Computed values

r²SCAN predicts that monoclinic ordered Sr₁.₅Ca₀.₅IrAuIn₄ [Cm, No. 8] has a mass density of 8.477 g/cm3, an avg. NN distance rNN of 2.855 Å, a lattice parameter along the a axis of 9.004 Å, a cell parameter along the b axis of 15.85 Å, a c-axis lattice parameter of 5.938 Å and a β (conventional cell) of 112.4 deg.
r²SCAN predicts that orthorhombic Al₂B₂GaN₂P₃ [Imm2, No. 44] has a mass density of 3.349 g/cm3, an avg. NN distance rNN of 1.899 Å, a lattice parameter along the a axis of 3.270 Å, a cell parameter along the b axis of 16.93 Å, a c-axis lattice parameter of 4.769 Å and an average nearest-neighbor distance for nitrogen atoms of 1.859 Å.
r²SCAN gives tetragonal Fe₃NiV₂Zn₆ [I4mm, No. 107] (remark: doubtful) a mass density of 7.730 g/cm3, an avg. NN distance rNN of 2.565 Å, a lattice parameter along the a axis of 3.627 Å, a c-axis lattice parameter of 23.53 Å, an average bond length from Ni to its 12 closest atoms of 2.599 Å and an average bond length from Fe to its 12 closest atoms of 2.616 Å.
r²SCAN predicts that tetragonal Lu₂Ni₂Sn [P4/mbm, No. 127] has a mass density of 10.50 g/cm3, an avg. NN distance rNN of 2.666 Å, a lattice parameter along the a axis of 7.210 Å, a c-axis lattice parameter of 3.566 Å and an average bond length from Lu to its 6 closest atoms of 2.782 Å.
GGA-PBEsol predicts that MgZnTe2 [Pmn21] has a mass density of 4.681 g/cm3, an avg. NN distance rNN of 2.667 Å, a lattice parameter along the a axis of 4.401 Å, a cell parameter along the b axis of 8.893 Å, a c-axis lattice parameter of 6.251 Å and an average bond length from Mg to its 4 closest atoms of 2.777 Å.
r²SCAN gives tetragonal GaMo₂W [P4₂/mmc, No. 131] a mass density of 12.22 g/cm3, an avg. NN distance rNN of 2.542 Å, a lattice parameter along the a axis of 4.927 Å, a c-axis lattice parameter of 4.988 Å and an average bond length from Ga to its 12 closest atoms of 2.766 Å.
r²SCAN gives triclinic Au₃BiSb₂Sn₃ [P1, No. 1] a mass density of 9.901 g/cm3, an avg. NN distance rNN of 2.766 Å, a lattice parameter along the a axis of 6.742 Å, a cell parameter along the b axis of 6.854 Å, a c-axis lattice parameter of 6.911 Å and an average bond length from Sb to its 4 closest atoms of 2.805 Å.
r²SCAN gives triclinic Cd₂MgS₄Se₂Zn₃ [P1, No. 1] a mass density of 4.425 g/cm3, an avg. NN distance rNN of 2.401 Å, a lattice parameter along the a axis of 6.518 Å, a cell parameter along the b axis of 6.942 Å, a c-axis lattice parameter of 6.983 Å and an average bond length from Mg to its 4 closest atoms of 2.464 Å.
r2SCAN+D3(BJ) gives monoclinic ordered Al₂S₂Te₀.₅Se₀.₅ [Cm, No. 8] a mass density of 3.270 g/cm3, an avg. NN distance rNN of 2.315 Å, a cell parameter along the b axis of 3.612 Å, a c-axis lattice parameter of 6.060 Å, a β (conventional cell) of 94.19 deg and an average bond length from Se to its 4 closest atoms of 2.694 Å.
HSE gives K2IClF2 [I4mm] a mass density of 2.949 g/cm3, an avg. NN distance rNN of 2.476 Å and an average bond length from I to its 2 closest atoms of 2.364 Å.
r²SCAN gives Al3GaN3P [Pm] a mass density of 3.661 g/cm3, an avg. NN distance rNN of 1.957 Å, a lattice parameter along the a axis of 5.363 Å, a cell parameter along the b axis of 3.297 Å, a c-axis lattice parameter of 5.738 Å and a β (conventional cell) of 90.07 deg.
r²SCAN gives Y2Ir6AlB3 [P-6m2] a mass density of 13.41 g/cm3, an avg. NN distance rNN of 2.367 Å, a lattice parameter along the a axis of 5.462 Å, a c-axis lattice parameter of 6.663 Å, an average bond length from B to its 6 closest atoms of 2.251 Å and an average bond length from Al to its 6 closest atoms of 2.432 Å.
r2SCAN+D3(BJ) gives monoclinic NbSSe₅Sn₂ [Cm, No. 8] a mass density of 5.534 g/cm3, an avg. NN distance rNN of 2.608 Å, a lattice parameter along the a axis of 14.04 Å, a cell parameter along the b axis of 3.692 Å, a c-axis lattice parameter of 9.028 Å and a β (conventional cell) of 103.7 deg.
r²SCAN predicts that tetragonal Pd₂Si₂Zr [I4/mmm, No. 139] has a mass density of 7.558 g/cm3, an avg. NN distance rNN of 2.482 Å and an average bond length from Pd to its 4 closest atoms of 2.424 Å.
GGA-PBEsol predicts that tetragonal ordered TiMo₀.₅W₀.₅Co₃Pt₃ [I4̄2m, No. 121] has a mass density of 14.81 g/cm3, an avg. NN distance rNN of 2.618 Å, a lattice parameter along the a axis of 5.300 Å, a c-axis lattice parameter of 15.16 Å, an average bond length from Mo to its 12 closest atoms of 2.668 Å and an average bond length from W to its 12 closest atoms of 2.669 Å.
GGA-PBEsol predicts that orthorhombic ordered MnAlSi₀.₅Ge₀.₅ [Imma, No. 74] has a mass density of 5.231 g/cm3, an avg. NN distance rNN of 2.454 Å, a lattice parameter along the a axis of 5.399 Å, a cell parameter along the b axis of 5.413 Å, a c-axis lattice parameter of 11.50 Å and an average bond length from Ge to its 9 closest atoms of 2.581 Å.